Computed values

WZ InP, under biaxial strain of +2% in the (0001) plane; Vashishta (force field); min. optical phonon freq. at Γ (imag. as negative): 79.47 1/cm
ordered Hf₀.₅Ti₀.₅Se₂ (No. 115); DFT (PBE); min. optical phonon freq. at Γ (imag. as negative): -86.55 1/cm
Ga₂PdSi₂ (No. 164); PET-OMAD-S (machine-learned potential); min. optical phonon freq. at Γ (imag. as negative): 75.19 1/cm
CdSc2S4 (I-4); WC; min. optical phonon freq. at Γ (imag. as negative): 66.71 1/cm
Mo₂WTaP₄ (No. 38); PET-OMat-S (machine-learned potential); min. optical phonon freq. at Γ (imag. as negative): 114.1 1/cm
AlAuCu₂ (No. 225), under an applied pressure of 2.5 GPa; DFT (r2SCAN); min. optical phonon freq. at Γ (imag. as negative): 159.5 1/cm
Al₂ScLaO₆ (No. 155); MACE-MPA-0 (machine-learned potential); min. optical phonon freq. at Γ (imag. as negative): -226.9 1/cm
rutile TiO2 (P42/mnm), +0.75% biaxial strain in the (001) plane; DFT (PBEsol) (remark: doubtful); min. optical phonon freq. at Γ (imag. as negative): 84.03 1/cm
HgZnS2 (P3m1); DFT (PBE); min. optical phonon freq. at Γ (imag. as negative): 38.45 1/cm
rock-salt PbSe (Fm-3m), +1.6% biaxial strain in the (001) plane; DFT (r2SCAN); min. optical phonon freq. at Γ (imag. as negative): -31.92 1/cm
AgAl (Pmmn); EAM (force field) (remark: doubtful: it relaxed to a cell whose proportions differ from the given one's by over 8%); min. optical phonon freq. at Γ (imag. as negative): 88.83 1/cm
ordered Si₀.₅Ge₀.₂₅Sn₀.₂₅ (No. 115), -1% [001] uniaxial strain; DFT (r2SCAN); min. optical phonon freq. at Γ (imag. as negative): 84.20 1/cm
cubic perovskite AlYO₃, under an applied pressure of 2.5 GPa; DFT (PBEsol) (remark: doubtful); min. optical phonon freq. at Γ (imag. as negative): -87.13 1/cm
rutile SnO2 (P42/mnm), -1.6% biaxial strain in the (001) plane; DFT (PBEsol); min. optical phonon freq. at Γ (imag. as negative): 85.00 1/cm
ordered In₀.₅Ga₀.₅S (No. 186); PET-MAD-S 1.6+D3(BJ) (machine-learned potential); min. optical phonon freq. at Γ (imag. as negative): 23.09 1/cm
ordered Nb₀.₅Ta₀.₅Co₃ (No. 123); SevenNet-l3i5 (machine-learned potential); min. optical phonon freq. at Γ (imag. as negative): 100.3 1/cm
ScCuCs₂I₆ (No. 225); PET-MAD-S 1.6 (machine-learned potential); min. optical phonon freq. at Γ (imag. as negative): -58.72 1/cm
ordered Sc₀.₅Al₀.₅N (No. 156), in the unit cell of GaAlN₂; PBE+rVV10L; min. optical phonon freq. at Γ (imag. as negative): 176.4 1/cm
t-HfO₂, under biaxial strain of +2% in the (001) plane; CHGNet 0.3.0 (machine-learned potential); min. optical phonon freq. at Γ (imag. as negative): -57.15 1/cm
RbOH (Cmcm), -2% biaxial strain in the (001) plane; DFT (PBE); min. optical phonon freq. at Γ (imag. as negative): -219.1 1/cm
Pb₆Se₅Te (No. 156); DFT (PBE); min. optical phonon freq. at Γ (imag. as negative): 18.71 1/cm
Pt₃W (No. 139), under biaxial strain of -1.5% in the (001) plane; EAM (force field); min. optical phonon freq. at Γ (imag. as negative): 85.69 1/cm
NaRbSe (No. 63); MACE-MPA-0 (machine-learned potential); min. optical phonon freq. at Γ (imag. as negative): -51.26 1/cm
Sb2S3, sheet, -0.5% biaxial strain in its plane; PBEsol+D3; min. optical phonon freq. at Γ (imag. as negative): 59.33 1/cm
ordered K₀.₅Na₀.₅F (No. 166); DFT (PBE); min. optical phonon freq. at Γ (imag. as negative): 124.3 1/cm; direction-averaged optical dielectric constant: 1.937; polarization-averaged long-wavelength refractive index: 1.392; linear birefringence (e-ray index minus o-ray index): 0.003
ordered Sn₀.₂₅Si₀.₂₅Ge₀.₅ (No. 156), +1.2% [112̄0] uniaxial strain; GFN1-xTB (tight binding); min. optical phonon freq. at Γ (imag. as negative): 29.74 1/cm
TaSiC₂ (No. 186); SevenNet-0 (machine-learned potential) (remark: doubtful: it relaxed to a cell whose proportions differ from the given one's by over 8%); min. optical phonon freq. at Γ (imag. as negative): 65.46 1/cm
ZnO (No. 136), under an applied pressure of 4.5 GPa; DFT (PBEsol); min. optical phonon freq. at Γ (imag. as negative): 19.81 1/cm
Ti₂CaPbO₆ (No. 121); DFT (PBEsol); min. optical phonon freq. at Γ (imag. as negative): -104.0 1/cm
ordered PbS₀.₆Te₀.₄ (No. 139); PET-MAD-S 1.6 (machine-learned potential); min. optical phonon freq. at Γ (imag. as negative): -68.38 1/cm
Al2PSb (P3m1); DFT-LDA; min. optical phonon freq. at Γ (imag. as negative): 68.96 1/cm
ordered Hg₀.₅Zn₀.₅Te (No. 156), +1.5% [0001] uniaxial strain; Stillinger-Weber (force field); min. optical phonon freq. at Γ (imag. as negative): 46.46 1/cm